Task: estimate the r2SCAN result for Ba2RhPdGe (P4/nmm).
Answer: principal EFG component V<sub>zz</sub> at the Rh site -2.08 ×10²¹ V/m², electric field gradient asymmetry η at the rhodium nucleus 0.00, principal EFG component V<sub>zz</sub> at the Pd site 1.76 ×10²¹ V/m², electric field gradient asymmetry η at the palladium nucleus 0.00, absolute value of eQV_zz/h at the palladium nucleus 28.1 MHz and position of the highest-frequency peak in the palladium NQR spectrum 8.44 MHz

Task: estimate the r2SCAN+rVV10 result for YZnTe<sub>2</sub> (Amm2).
Answer: principal EFG component V<sub>zz</sub> at the Y site 4.12 ×10²¹ V/m², electric field gradient asymmetry η at the yttrium nucleus 0.32, principal EFG component V<sub>zz</sub> at the Zn site -2.80 ×10²¹ V/m², electric field gradient asymmetry η at the zinc nucleus 0.45, absolute value of eQV_zz/h at the zinc nucleus 8.26 MHz and position of the highest-frequency peak in the zinc NQR spectrum 2.39 MHz